rev-vdW-DF2 gives substitutional Ge replacing one Si atom in the outermost plane of the Si-terminated C49-TiSi<sub>2</sub>(021) surface (axes a < c < b) (remark: this method missed its lab check on pure metals; the real surface would probably be partly covered by its own adatoms) a substitution energy of Ge for Si relative to bulk Ge and bulk Si of -0.29 eV and an E<sub>seg</sub> (vs. equivalent site 5.4 Å deep, negative when this site is preferred) of -0.55 eV.

rev-vdW-DF2 predicts that Ir_W in WSi<sub>2</sub>(112) (tetragonal, Si-terminated, site depth 5.1 Å) (remark: this method missed its lab check on pure metals) has a substitution energy of Ir for W relative to bulk Ir and bulk W of 0.10 eV.